formula & space group & case & method & remark & result \\
\hline
BaAg$_3$In & I4mm, #107 & - & MACE-MPA-0 (machine-learned potential) & doubtful: it relaxed to a cell whose proportions differ from the given one's by over 8% & formation energy -0.24 eV/atom \\
Pd$_3$Tl$_2$Se$_2$ & R$\bar{3}$m, #166 & - & r²SCAN & - & elastic constant C33 68.09 GPa; elastic constant C44 19.77 GPa; Poisson's ratio (Hill average) 0.355; longitudinal speed of sound in a polycrystal 2.797 km/s; transverse speed of sound in a polycrystal 1.326 km/s; elastic Debye temperature 160.3 K \\
GaAl5P5As & Pm & Te substituting for P (site 1 of 5), 1 in 10 & r²SCAN & - & calculated widest gap near the Fermi level 1.413 eV; calculated gap between filled and empty levels 0.000 eV \\
In$_3$Ga$_3$Se$_5$Te & P3m1, #156 & neutral gallium vacancy (site 1 of 3), 48-atom supercell, referenced to the pure elements & HSE06+D3(BJ) & doubtful: it includes the strain energy of another functional's geometry & formation energy 2.67 eV \\
MnVCo$_4$Sn$_6$ & Immm, #71 & - & r²SCAN & - & volume 18.3 Å³/atom \\
Mg$_2$Al$_2$S$_2$Se$_3$ & P$\bar{3}$m1, #164 & nanosheet, 2 monolayers & HISS & - & ionization energy 5.59 eV \\
SrAg3Ga & I4mm & neutral Ga interstitial, 25-atom cell, from the pure elements & HSE & doubtful: it includes the strain energy of another functional's geometry & formation energy 0.61 eV \\
Fe$_4$CoGe$_2$ & R$\bar{3}$m, #166 & neutral germanium vacancy, calculated in a cell of 28 atoms & r²SCAN & - & mean outward shift of the defect site's first shell of neighbours -0.046 Å; largest shift of a host atom 0.219 Å \\
Hf2Zr2NbN5 & I4mm & P substituting for N (next to 4 Hf and 2 Zr), 1 in 25 & r2SCAN+D3(BJ) & - & substitution energy 3.53 eV \\
Hg6Cd2SeS3Te4 & Pm & - & HSE03 & - & calculated band gap 0.00 eV \\
LiSr4Ta2NbO12 & I4/mmm & - & mBEEF & - & formation energy -3.14 eV/atom \\
InGa$_2$TeSe$_2$ & Cm, #8 & nanosheet, 1-layer-thick film & r2SCAN+D3(BJ) & - & formation energy -0.51 eV/atom \\
SrMg$_2$P$_2$O$_8$(10$\bar{1}$1) surface & P$\bar{3}$, #147 & thickness t = 3.9 Å & r²SCAN & - & electron affinity 2.08 eV \\
Cd$_2$AlGaBi$_2$Te$_2$ & Pm, #6 & - & HSE & - & calculated band gap 0.00 eV \\
Fe3CoPd2Ni6 & Pm & - & HSE & doubtful: the cell isn't fully relaxed & density of states within about 0.4 eV of the Fermi level 0.235 states/eV per atom; spin polarisation near the Fermi level -17.62 %; largest spin moment on one atom 3.573 μB \\
Tl$_2$HgBr$_4$(110) surface & C2/m, #12 & thickness t = 8.4 Å & r²SCAN & - & surface energy 0.13 J/m2 \\
La$_3$Ag$_2$Al$_7$ & R$\bar{3}$m, #166 & - & GGA-PBEsol & - & density of states within about 0.4 eV of the Fermi level 0.428 states/eV per atom \\
Sc$_7$Co$_2$Se$_2$ & Imm2, #44 & - & r²SCAN & - & formation energy -0.82 eV/atom \\
MgCdZnSe$_3$ & Imm2, #44 & - & DSH & - & calculated widest gap near the Fermi level 3.019 eV; calculated gap between filled and empty levels 3.019 eV \\
Nb$_4$AlSiC$_2$ & P$\bar{6}$m2, #187 & arsenic replacing silicon, 1 out of 4 & r²SCAN & - & lattice constant a 3.186 Å; lattice constant c 13.02 Å; mean distance from the doped site to its 6 nearest neighbours 2.648 Å; change in volume per atom 0.529 % \\
TaMoIr$_2$ & P4/mmm, #123 & platinum replacing iridium, 1 out of 16 & GGA-PBEsol & - & substitution energy -0.27 eV \\
Y$_2$LuScO$_6$(010) surface & P2$_1$/c, #14 & thickness t = 10.9 Å & HSE & - & electron affinity 1.71 eV \\
Ta$_2$CrS$_6$ & C2/m, #12 & - & HSE & - & density of states within about 0.4 eV of the Fermi level 0.212 states/eV per atom; spin polarisation near the Fermi level -41.24 %; largest spin moment on one atom 2.834 μB \\
Hf$_2$Zr$_2$MoC$_5$ & R3m, #160 & neutral molybdenum antisite on the zirconium site (site 2 of 2), 30-atom supercell, referenced to the pure elements & MS-B86bl & doubtful: it includes the strain energy of another functional's geometry & formation energy 2.14 eV \\